Calculated properties

| Crystal | System | Method | Remark | Valence-band maximum (VBM) at K vs. vacuum above the slab [eV] | Proportion of the valence-band-edge state localised in layer 1 from the bottom [%] | Proportion of the valence-band-edge state localised in layer 2 from the bottom [%] | Conduction band minimum at K relative to the top vacuum level [eV] | Layer-projected weight of the conduction band minimum (CBM) on layer 1 from the bottom [%] | Layer-projected weight of the conduction band minimum (CBM) on layer 2 from the bottom [%] |
|---|---|---|---|---|---|---|---|---|---|
| bilayer of H-MoSeTe (Se-Mo-Te from the bottom) in AbA BaB stacking | stacking listed bottom to top, anions in uppercase | HSE06 on r2SCAN+rVV10 geometries | not checked against measurements | -4.396 | 99 | 1 | -3.369 | 0.00 | 100 |